Computed values

Q: What does rev-vdW-DF2 give for the reaction AlF3* → AlF2* + F* on Mo(111) (remark: this method missed its lab check)?
A: The energy barrier for the surface reaction from the adsorbed initial state is 0.88 eV and the transition-state energy referenced to the vapour-phase reactant is -2.36 eV.